Computed values

Compound & Space group & Case & Functional & Result \\
\hline
Br$_4$Cs$_2$I$_2$Tc & I4/mmm, No. 139 & - & r2SCAN & average DOS within approximately ±0.2 eV of the Fermi level 1.477 states/eV per atom \\
AgInPt$_6$ & P4/mmm, No. 123 & nickel on the silver site (Ni$_{\mathrm{Ag}}$), 1 in every 4 substituted & HSE06 & energy of substitution 0.0 eV \\